La2Ni4Ge3As (P4mm) by r2SCAN meta-GGA -> field gradient Vzz (As) 12.3 ×10²¹ V/m², field gradient's asymmetry (As) 0.00, quadrupole coupling size (As) 92.4 MHz, highest NQR line (As) 46.2 MHz
lithium protactinium tantalum oxide Li2PaTaO6 (P21/c) by r2SCAN meta-GGA -> field gradient Vzz (Ta) -1.72 ×10²¹ V/m², field gradient's asymmetry (Ta) 0.41, quadrupole coupling size (Ta) 132 MHz, highest NQR line (Ta) 27.7 MHz
orthorhombic CuTe by r2SCAN+rVV10 -> field gradient Vzz (Cu) -1.86 ×10²¹ V/m², field gradient's asymmetry (Cu) 0.10, quadrupole coupling size (Cu) 9.91 MHz, highest NQR line (Cu) 4.96 MHz, field gradient Vzz (Te) 30.4 ×10²¹ V/m², field gradient's asymmetry (Te) 0.09
molybdenum manganese platinum nitride MoMn2PtN (P4/mmm) by r2SCAN meta-GGA -> field gradient Vzz (Mo) -13.8 ×10²¹ V/m², field gradient's asymmetry (Mo) 0.00, quadrupole coupling size (Mo) 7.36 MHz, highest NQR line (Mo) 2.21 MHz, field gradient Vzz (Mn) -5.21 ×10²¹ V/m², field gradient's asymmetry (Mn) 0.90
thallium gold bromide TlAuBr3 (Cmc21) by r2SCAN+rVV10 -> field gradient Vzz (Tl) 5.22 ×10²¹ V/m², field gradient's asymmetry (Tl) 0.22
Sr-Cu-In compound SrCuIn6 (P4/mmm) by r2SCAN meta-GGA -> field gradient Vzz (Sr) 1.92 ×10²¹ V/m², field gradient's asymmetry (Sr) 0.00, quadrupole coupling size (Sr) 14.1 MHz, highest NQR line (Sr) 2.36 MHz, field gradient Vzz (Cu) 0.42 ×10²¹ V/m², field gradient's asymmetry (Cu) 0.00
lithium silver fluoride Li2AgF6 (P42/mnm) by r2SCAN meta-GGA -> field gradient Vzz (Li) 0.061 ×10²¹ V/m², field gradient's asymmetry (Li) 0.61, quadrupole coupling size (Li) 0.059 MHz, highest NQR line (Li) 0.031 MHz, field gradient Vzz (Ag) -19.5 ×10²¹ V/m², field gradient's asymmetry (Ag) 0.17
CuIn2PS2 (I-4m2) by r2SCAN meta-GGA -> field gradient Vzz (Cu) 0.53 ×10²¹ V/m², field gradient's asymmetry (Cu) 0.00, quadrupole coupling size (Cu) 2.81 MHz, highest NQR line (Cu) 1.41 MHz, field gradient Vzz (In) -3.97 ×10²¹ V/m², field gradient's asymmetry (In) 1